We ran RPBE//rev-vdW-DF2 on cleavage of adsorbed cyclo[CH(SiI)CHCHCHCH] into adsorbed cyclopentadienyl and adsorbed SiI on the Si-terminated TaSi₂(10-12) surface (remark: only an estimate, as no saddle converged) and found that its intrinsic activation energy of the surface step, from the adsorbed reactant is 0.50 eV.
We ran PBE0-D3(BJ) on r2SCAN+rVV10 geometries on the reaction Si-CH3 + NH3 → Si-NH2 + CH4 of one molecule with one Si-CH3 bond in porous carbon-doped oxide (SiCOH) with a methyl-to-silicon ratio of 2:3 (Si₂₇C₁₈O₄₅H₅₄ supercell) (attack at the Si of one SiO3C1 unit, 1.84 Å bond picked for low saddle-point energy, leaving C attached to 3 H and 1 Si at 109°, 112° and 112° to this bond) (remark: the glass is a bond-switching model) and found that its computed supercell bandgap at the Γ point prior to insertion of the molecule is 7.82 eV, its computed Γ–Γ gap of the periodic cell at the reactant-complex geometry is 6.61 eV, its computed supercell bandgap at the Γ point in the transition state is 5.53 eV and its computed Eg(Γ) of the product cell is 6.73 eV.